- Mg5Cd6 (Cmmm), (041) surface: DFT-r2SCAN work function 3.76 eV
- Al2Ga2La (#139), (1 1 0) surface: DFT-r2SCAN work function 3.80 eV
- Rh2Ta (#62), (2 1 0) surface: DFT-r2SCAN work function 4.80 eV
- GeTe (#63), (1 1 0) surface: r2SCAN+D4 work function 4.22 eV [experiment: GeTe (R3m): work function 4.8 eV (2e+20 carriers per cm³, p-type, from Al-Al2O3-GeTe junction, tunnelling)]
- Zr5GaSn3 (P63/mcm), (11-22) surface: DFT-r2SCAN work function 3.97 eV
- Al2La3 (#71), (1 0 1) surface: DFT-r2SCAN work function 2.31 eV
- TiYN2 (#166), (10-14) surface: DFT-r2SCAN work function 2.01 eV
- InAu3 (#59), (1 0 0) surface: DFT-PBEsol work function 4.90 eV